Computed values

[r²SCAN] silicon dangling bond with two Si neighbors and one O neighbor, near the interface between Si(001) and HfO2, 0.4 Å into the Si from interface 1, the upper (001) face of Si against HfO2, total charge 0, reaction: Si-H + H′2 → Si-H′ + HH′ (remark: one path at one site in one model; the products have a lower arrangement; the same calculation in HSE06 missed its lab check): energy of the final state relative to the neutral passivated site alone and H2 in the gas = 0.37 eV